First-principles data

We ran r²SCAN on Zn in an interstitial position (Zn_{i}) in zinc-blende SiGe (ordered alloy, lowest-energy configuration along the migration path) (remark: a rival form or path lies close; not checked against measurements) and found that its relaxation volume in charge state +2 with the Fermi level at the valence band maximum is 13.7 Å3 and its relaxation volume of the defect with charge +2, electron chemical potential at the CBM is 8.0 Å3.

We ran r²SCAN on an O atom (bonded to 4 Zn; 3.28 Å from the defect) at interstitial H (charge +1; as a hydroxyl; nearest metals Zn at 2.5 Å, Zn at 2.5 Å, In at 2.7 Å, Ga at 2.9 Å and Zn at 3.0 Å) in In-Ga-Zn oxide (amorphous, 1:3:6 metal atomic ratio) (remark: such values missed their lab check; a learned potential made the glass; the structure isn't a minimum in HSE06) and found that its oxygen-17 quadrupolar coupling C_Q is -2.44 MHz and its electric field gradient asymmetry parameter is 0.44.

When N in an interstitial position (N_{i}) in m-zirconia (charge 0, spin 1/2, about C1 symmetry, nucleus: O with 1 N at 1.38 Å and 3 Zr at 2.18 to 2.35 Å, 1.38 Å from the atom with the most spin) is calculated with PBEsol on HSE06 geometries (remark: this charge is never the stable one), the ¹⁷O Fermi contact term is -9.43 MHz, the anisotropic ¹⁷O hyperfine coupling constant b (A∥ = a + 2b) is -37.3 MHz, the ¹⁷O quadrupole coupling constant is -8.67 MHz and the Voronoi atomic spin population ρ is 0.211 electrons.

When C-substituted Pca2₁ HfO2, 3.12% of cation sites (zero external stress, single Hf31CO64 SQS cell, concerted ferroelectric switching by O migration across the cation layers via Pbcm) is calculated with r²SCAN+rVV10 (remark: not checked against measurements), the polarisation switching barrier is 224.2 meV per formula unit, the E_reversed − E_initial (dopants fixed in place) is 0.0 meV per formula unit and the P_s = ΔP/2 along the c axis is 70.1 μC/cm².

When the reaction SiHCl3(g) → SiHCl2* + Cl* (dissociative adsorption) at two bonded surface atoms (bare Ge and bare Ge) on otherwise hydrogen-terminated Ge(110) surface (1.36 nm² supercell) is calculated with r²SCAN+rVV10 (remark: this method missed its lab check on barriers), the energy barrier measured from the adsorbed state is 0.46 eV, the transition-state energy relative to the separated reactants is 0.10 eV, the energy barrier of the reverse step is 1.69 eV and the overall reaction barrier, maximum energy rise from any state to a subsequent state is 0.46 eV.

When a 6-atom Al cluster on Ru(0001), with a quarter layer of O in hcp hollows (2×2) (unreacted with the surface) is calculated with r²SCAN+rVV10 (remark: this method missed its lab check; a larger cell may hold a lower, longer shape; rests on an intact structure that is metastable against reacting with the surface; the slab's magnetism may be an artefact), the energy of the heaped or upright form less the flat-lying form is 1.10 eV.

When the elementary step SiBr2I* → SiBr2* + I* on the Si-terminated (210) surface of TiSi (cell with b < c < a) is calculated with RPBE//rev-vdW-DF2 (remark: no saddle, as the path falls straight to the products), the peak energy of the proposed reaction pathway with respect to the adsorbed reactant is 0.08 eV.

We ran ωB97M-V//ωB97X-D3(BJ) on the reaction RuH2(CO)(g) → RuH2(g) + CO(g) (remark: not checked against measurements) and found that its bond dissociation energy D_0 is 2.19 eV.

When gas-phase negative ion formation via e⁻ + GaOCl → GaCl + O⁻ is calculated with ωB97M-V//ωB97X-D3(BJ) (remark: not checked against measurements), the thermodynamic threshold (T = 0 K) is 1.42 eV.

We ran ωB97M-V//ωB97X-D3(BJ) on the gas-phase dissociative electron attachment e⁻ + SbF3 → SbF2 + F⁻ (remark: not checked against measurements) and found that its thermodynamic threshold (T = 0 K) is 1.60 eV.

When a defect pair of F in an interstitial position and O in an interstitial position (F_{i}–O_{i}) in silicon-I (charge state 0, total spin 1/2, point group approx. Cs) is calculated with r²SCAN on HSE06 geometries (remark: this charge is never the stable one), the net unpaired spin on all fluorine atoms combined is 0.03 electrons, the net unpaired spin on all oxygen atoms combined is 0.01 electrons and the net unpaired spin on all silicon atoms combined is 0.96 electrons.

When the reaction Al(EtCp)Cl2* → Al(EtCp)Cl* + Cl* on Al-terminated RuAl(100) is calculated with optB88-vdW//rev-vdW-DF2 (remark: the same calculation in rev-vdW-DF2 missed its lab check; the saddle has no imaginary mode on a rigid slab; the top lies below the separated reactants or products), the barrier height from the adsorbed reactant to the transition state is 0.35 eV and the apparent activation energy relative to the gas-phase reactant is -2.26 eV.

When tetragonal YB2C2 (space group P4/mbm, No. 127) (r2SCAN-relaxed structure) is calculated with HSE, the ρ₀λ product along a (constant mean free path approximation) is 15.2 ×10⁻¹⁶ Ω m², the ρ₀λ product along c (constant mean free path approximation) is 14.0 ×10⁻¹⁶ Ω m² and the resistivity scaling figure of merit ρλ (constant-λ approximation, from orientation-averaged σ) is 14.8 ×10⁻¹⁶ Ω m².

When EtOH adsorbed on amorphous Al2O3 with 7.2 OH per nm² (coverage 0.90 per nm², intact) is calculated with HSE06-D3//r²SCAN+rVV10 (remark: not checked against measurements; one small patch, and a learned potential made the glass; the surface is metastable, as it has a lower form), the adsorption energy (negative if bound) is -1.08 eV.

We ran r²SCAN+rVV10//rev-vdW-DF2 on the O-transfer step from adsorbed HCO to the Mo(110) surface, HCO* → CH* + O* (remark: the same calculation in rev-vdW-DF2 missed its lab check) and found that its barrier height from the adsorbed reactant to the transition state is 0.29 eV.

We ran B2GP-PLYP-D3(BJ)//ωB97X-D3(BJ) on the electron-induced loss of a singly charged oxygen cation from gas-phase SnO(OH) leaving neutral Sn(OH) and 2 free electrons (remark: not checked against measurements) and found that its thermodynamic threshold (T = 0 K) is 17.10 eV.